Calculated properties

tetragonal Ba<sub>2</sub>SrMgO [P4/mmm, no. 123] was studied in PBEsol (remark: doubtful: the cell and its end members may not have kept one structure), where its mixing enthalpy with respect to Pm-3m Ba<sub>3</sub>MgO and Pm-3m Sr<sub>3</sub>MgO equals 0.108 meV/atom.